{"compound": "Cs2PbNiBr6", "space_group": "Fm-3m", "method": "r²SCAN+U+rVV10 shifted to the HSE06 gap", "direct absorption edge (α = 10 μm⁻¹) [eV]": 2.95, "direct absorption coefficient at 589 nm [per μm]": 0.00, "maximum theoretical PV efficiency for a 0.5-micrometer-thick absorber (direct absorption only) [%]": 6.2}
{"compound": "Be1 Ge2 O7 Sr2", "space_group": "P-42_1m", "method": "DFT-r2SCAN", "mean Bader effective charge QB of Sr [e]": 1.66, "mean Bader effective charge QB of Be [e]": 1.77, "mean Bader effective charge QB of Ge [e]": 2.41, "mean Bader effective charge QB of O [e]": -1.41}
{"compound": "Cs1 Mg1 O4 V1", "space_group": "P2_1/m", "method": "DFT-r2SCAN", "mean Bader effective charge QB of Cs [e]": 0.90, "mean Bader effective charge QB of Mg [e]": 1.76, "mean Bader effective charge QB of V [e]": 2.25, "mean Bader effective charge QB of O [e]": -1.23}
{"compound": "Co2 La4 Rh1", "space_group": "I-42d", "method": "DFT-r2SCAN", "reflectance (λ = 450 nm) [%]": 59, "reflectance (λ = 550 nm) [%]": 59, "reflectance (λ = 633 nm) [%]": 64, "reflectance (λ = 650 nm) [%]": 64}